According to DFT (PBE), La2Sn in P63/mmc has a unit-cell parameter a of 5.674 angstrom, a c-axis length of 6.941 angstrom, a mass per unit volume of 6.804 g cm⁻³, an average nearest-neighbor distance of 3.341 angstrom and a mean bond length at the La site for 11-fold coordination of 3.605 angstrom.